Calculated properties

| compound | symmetry | system | theory | remark | quadrupole interaction constant eQV_zz/h for zirconium-91 [MHz] |
|---|---|---|---|---|---|
| monoclinic ZrO2 | P21/c | As on O's site, charge +2, spin 1/2, on the O site with 3 Zr at a mean 2.09 Å, about C1 symmetry, nucleus: Zr with 6 O at 2.05 to 2.21 Å and 1 As at 2.58 Å, 2.58 Å from the atom with the most spin | DD-PBE0 on HSE06 geometries | this charge is never the stable one; the sign means little, as η is near 1 | 40.3 |